First-principles data

Formula & Space group & System & Theory & Remark & ω$_{max}$(Γ) [cm-1] \\
\hline
tetragonal RbKS & P4/nmm & - & SevenNet-0+D3(BJ) (machine-learned potential) & without LO-TO splitting & 181 \\
rhombohedral CdHgSeTe & R3m & +2% biaxial strain in the (0001) plane & Stillinger-Weber (force field) & without LO-TO splitting & 233 \\
monoclinic Y$_{5}$InN$_{6}$ & P2/m & - & GGA-PBEsol & without LO-TO splitting & 565 \\
rhombohedral InGa$_{3}$AlP$_{5}$ & R3m & - & GGA-PBEsol & without LO-TO splitting & 444 \\
CdY2Ag & P4/mmm & +2.4% biaxial strain in the (001) plane, other dimensions held & MACE-MPA-0 (machine-learned potential) & without LO-TO splitting & 114 \\
monoclinic VMoNbS$_{6}$ & Cm & - & rVV10 & without LO-TO splitting & 392 \\
tetragonal Ag$_{2}$ZnGeTe$_{4}$ & I-4 & +1.2% shear strain between [100] and [001] & MACE-MPA-0 (machine-learned potential) & without LO-TO splitting & 183 \\
Hf2Si & I4/mcm & +2.4% biaxial strain in the (001) plane & HSEsol & without LO-TO splitting & 357 \\
monoclinic Cs$_{2}$SrSn$_{2}$Se$_{2}$S$_{2}$ & C2/m & - & GGA-PBEsol & without LO-TO splitting & 280 \\
trigonal Zr$_{2}$Ru & P-3m1 & - & HSE06 & without LO-TO splitting & 220 \\
tetragonal Cd$_{2}$AsI & I-42d & - & r²SCAN & without LO-TO splitting & 246 \\
orthorhombic BeCdO$_{2}$ & Pmn2$_{1}$ & - & PBEsol+D3(BJ)-ATM & without LO-TO splitting & 833 \\